Simulation summary

amorphous Si3N4 with 4.3 F and 4.3 NH per nm², surface N atom (bonded to 3 Si; 3.1 Å below the surface's top heavy atom)
functional: r2SCAN on r2SCAN+rVV10 geometries
remark: one small patch, and a learned potential made the glass; the surface is metastable, as it has a lower form
ground-state partial charge on N from Bader analysis: -2.30 e
final-state Bader charge of N, including the core-hole charge: -1.72 e